Computed values

r²SCAN predicts that LiCr$_{3}$O$_{8}$ (lithium chromium oxide) (#58) (uniaxial [001] strain of -1%) (remark: not the ground state) has a maximum first-shell bond length around chromium of 1.964 angstrom and an average strain perpendicular to the loading direction of 0.392 %.
r2SCAN+D3(BJ) predicts that SnZnO$_{2}$ (tin zinc oxide) (#99) (P = 1 GPa) has a relative change in volume ΔV/V$_{0}$ of -3.228 %.